Calculated properties

With r²SCAN+rVV10, we obtain for the band of the symmetric Si-H stretch of SiH3 bonded to Ge (one mode per cell) at the reacting site after the step SiH3CH3(g) → SiH3* + CH3* (at the two atoms of one dimer (bare Si and bare Ge)) on Si(001)-(2×1):H surface (termination intact outside the sites involved) (simulation cell of 2.4 nm²) (remark: the product may have lower forms) a mean length of the stretching bonds of 1.485 Å and a Cartesian force constant between the bond's two atoms (along the bond) of 16.6 eV/Å². Calculations on a ferroelectric o-phase (Pca21) Hf₀.₅Zr₀.₅O₂ (111) layer between two grounded Ru (0001) contacts (6 cation planes thick, ordered alloy, hcp Ru strained to fit the film, abrupt single-domain model, polarization counted from cubic fluorite, with V in place of all the outermost cations and 1/2 O added for each outermost cation at its top interface, polarized toward the top interface) with r²SCAN+rVV10 (remark: the same calculation in HSE06 missed its lab check; sensitive to spin; the film became distorted at an interface) yield an electron barrier (interface that the polarization points away from) of 1.90 eV, an electron barrier (interface that the polarization points toward) of 2.63 eV, a hole barrier (interface that the polarization points away from) of 2.67 eV and a hole barrier (interface that the polarization points toward) of 1.94 eV. With HSE06 hybrid DFT, we obtain for Ga on Si's site near the interface of Si3N4 on the polar faces of Al0.25Ga0.75N (1.7 Å into the amorphous Si3N4 from interface 1, the metal face, (0001), of Al0.25Ga0.75N against Si3N4, at a site bonded to 4 N) (remark: one site in one model) a net spin moment (charge state 0) of 1 μB, a length of the Ga atom's shortest bond, to N (charge state 0) of 1.875 Å, an intrinsic atomic orbital (IAO) charge of the Ga atom (charge state 0) of 0.89 e and a largest Hirshfeld spin of one atom, on N (charge state 0) of 0.61 μB. With r2SCAN meta-GGA, we obtain for an O vacancy with added S near the interface of amorphous HfO2 on amorphous In2O3 (0.6 Å into the amorphous In2O3 from interface 1) (remark: one site in one model; a metastable level in HSE06; the glass itself may hold the carrier; includes a wider rearrangement of the stack; its depth differs with its charge; the same calculation in HSE06 missed its lab check) a transition level above valence band of amorphous In2O3 (+1/0) of 0.53 eV. With r2SCAN meta-GGA, we obtain for Co substituting for Al at the coincidence interface of Al3Sc(111) with Ta-terminated WC-type TaN(0001) (substituting for Al 3.6 Å from the interface plane, one solute atom per 0.87 nm², matched at 1:4 surface cells, rotated by 0°, TaN strained by -1.6% and -1.6%) (remark: not checked against measurements; an idealized interface, with no sites tried inside the TaN) a segregation energy from a substitutional site in bulk Al3Sc (negative if bound) of 0.35 eV. With r2SCAN meta-GGA, we obtain for an O vacancy near the Al₂O₃/cation-terminated In₀.₅Ga₀.₅As(001) interface (1.0 Å into the amorphous Al2O3 from interface 1, the upper cation-terminated (001) face of In0.5Ga0.5As against Al2O3, total charge 0, reaction: the O vacancy + H2 → 2 H on its cations) (remark: one path at one site in one model; not checked against measurements) a forward barrier of 0.30 eV, a reverse barrier of 1.70 eV and a reaction energy (final less initial state) of -1.40 eV. With DD-r²SCAN, we obtain for the complex formed by La incorporated on the Hf sublattice and Al incorporated on the Hf sublattice in HfO₂ (space group #29) (ground-state structure at each charge state q) (remark: not checked against measurements) a relaxation volume (charge -2, Fermi level at the valence band top) of 10.0 Å³, a relaxation volume (charge -2, Fermi level at the conduction band bottom) of 6.4 Å³, a slope of the formation energy with tensile biaxial strain in the (001) plane (charge -2, Fermi level at the valence band top) of -178 meV/% and a slope of the formation energy with tensile strain under uniaxial stress along [100] (charge -2, Fermi level at the valence band top) of -9 meV/%. With binary-encounter-Bethe (BEB) theory on G0W0 levels//ωB97X-D3(BJ), we obtain for gaseous CrO2(NMe2)2 (name: bis(dimethylamido)dioxochromium) (remark: not checked against measurements) a peak total electron-impact ionization cross section of 23.6 Å² and an electron energy at the peak of the ionization cross section of 82 eV.